{"formula": "tetragonal ferrous telluride", "sg": "#129", "case": "isolated sheet, 3-layer", "xc": "LDA", "magnetic moment per atom [μ_B/atom]": 1.17}
{"formula": "NiAs-type iron monoselenide (10-10)", "case": "13.3 Å thick layer", "xc": "GGA-PBE", "magnetic moment per atom [μ_B/atom]": 1.26}